First-principles data

Task: estimate the r2SCAN+rVV10 result for a C atom (in a molecule with no bond to the surface; bonded to 2 H and 2 C) of intact adsorbed (3-aminopropyl)triethoxysilane on (101)-oriented α-cristobalite SiO<sub>2</sub> with a single-silanol surface concentration of 4.9 × 10¹⁴ cm⁻² (coverage 0.61 × 10¹⁴ cm⁻²).
Answer: shortest bond length C-H 1.09 Å, longest bond length C-H 1.10 Å, shortest bond length C-C 1.52 Å, longest bond length C-C 1.54 Å and height above the adsorbate-free surface's top heavy atom 3.2 Å

Task: estimate the PBE0-D3(BJ) result for gaseous ZrBr3.
Answer: dipole moment 0.00 D, HOMO energy -6.24 eV, calculated HOMO-LUMO gap 3.51 eV, zero-point energy 6.1 kJ/mol, standard entropy at 298 K 370 J/(mol K) and harmonic wavenumber of the strongest infrared band 318 cm-1

Task: estimate the B2GP-PLYP-D3(BJ)//ωB97X-D3(BJ) result for the gas-phase dissociative electron attachment e⁻ + MgH(tBu) → MgH⁻ + tBu (remark: not checked against measurements).
Answer: thermochemical threshold energy at 0 K 1.31 eV

Q: What does r2SCAN + T-matrix and Boltzmann transport give for Ti substituting for In in cubic indium oxide (In position of site symmetry C2, defect charge +1, defect density 1E20/cm³, electron-phonon scattering not included) (remark: this method missed its lab check on dopants that give free carriers; the defect's scattering is probably a little low)?
A: The lattice thermal conductivity at 300 K (free paths limited by boundaries to 20 nm) is 3.59 W/(m K), the lattice thermal conductivity at 300 K (free paths limited by boundaries to 100 nm) is 5.99 W/(m K) and the lattice thermal conductivity at 300 K (free paths limited by boundaries to 1000 nm) is 10.1 W/(m K).

Task: estimate the r2SCAN+rVV10 result for the reaction Si-N + H2S → Si-SH + H-N of one molecule with one Si-N bond in amorphous SiCN:H dielectric whose H atomic fraction is 39% (represented by Si<sub>36</sub>N<sub>22</sub>C<sub>28</sub>H<sub>54</sub>) (at one 1.73 Å bond picked as typical, with the attacked Si bonded to 2 N and 2 C, and the leaving N to 1 H and 2 Si at angles of 121° and 123° to the bond, in the product) (remark: the glass is a bond-switching model; the attacked bond doesn't fully break).
Answer: Bader charge of the attacked Si 2.86 e, Bader charge of the leaving N -1.61 e, Bader charge of the molecule's S -0.64 e and Bader charge of the transferred H 0.43 e

Q: What does rev-vdW-DF2 give for C2 adsorbed on the Ru (0001) facet?
A: The net Bader charge on the adsorbate is -0.96 e, the work function change on adsorption (one adsorbate per 1.02 nm²) is 0.12 eV and the highest harmonic wavenumber of the adsorbate is 1224 cm-1.

Q: What does HSE06 ΔSCF on r2SCAN+rVV10 geometries give for a C atom (in C5H5Mg; bonded to H and 2 C; one of 3 alike) of the adsorbed product of the step N-H* + MgCp2 → N-Mg(C5H5)* + CpH on β-Si<sub>3</sub>N<sub>4</sub>(0001) (6.0 NH<sub>2</sub>/nm², 6.0 NH/nm²) (coverage 0.67 × 10¹⁴ cm⁻²) (remark: not checked against measurements; the product may have lower forms)?
A: The core-level C 1s binding-energy shift (relative to C bonded to H, 2 C and Mg in gaseous MgCp2) is -2.34 eV.

Task: estimate the r2SCAN on r2SCAN+rVV10 geometries result for a Cl atom (bonded to Mo) of intact adsorbed MoO2Cl2 on ZrO<sub>2</sub>(-111) (monoclinic, hydroxylated, bridging OH at 4.5 nm⁻²) (coverage 0.75 × 10¹⁴ cm⁻²) (remark: a bond of the surface opens).
Answer: Bader charge of Cl (ground state) -0.49 e, Bader charge of Cl (with the core hole, counting its charge) 0.12 e and adsorbate's gain of Bader electrons with the core hole (which overstates the charge transfer) 0.28

Q: What does RPBE//rev-vdW-DF2 give for the decomposition SiH<sub>2</sub>I* → SiH<sub>2</sub>* + I* over Si-terminated IrSi(011), indexed with b < a < c (remark: not checked against measurements)?
A: The reaction energy (each species adsorbed separately) is -0.24 eV.

Q: What does PBEsol on r2SCAN+rVV10 geometries give for a (001) superlattice of rock-salt SrO and BaO (1 and 1 cation planes in turn, stress-free, space group P4/mmm, pseudocubic axes a ≤ b) (remark: not checked against measurements; its symmetry isn't settled)?
A: The mean Born effective charge of O along a is -2.61 e, the mean Born effective charge of O along b is -2.61 e and the mean Born effective charge of O along c is -2.60 e.

Task: estimate the rev-vdW-DF2//r2SCAN+rVV10 result for SiH3(NMe2) adsorbed on bare Cu2O(111) (adsorbed without dissociation, 0.81/nm²) (remark: not checked against measurements; at best metastable, as a reacted form is lower in r2SCAN+rVV10).
Answer: adsorption energy (negative if bound) -1.45 eV

Q: What does BEEF-vdW on rev-vdW-DF2 geometries give for an ordered monolayer of the alkyne C8H6 (R-C≡CH → RCC* + ½ H2, R = phenyl) on bare (111)-oriented copper surface (molecular coverage 4.55 nm⁻², 2 per periodic cell) (remark: this kind of calculation missed its lab check; such changes were mostly too negative)?
A: The change in work function on coating is -1.64 eV.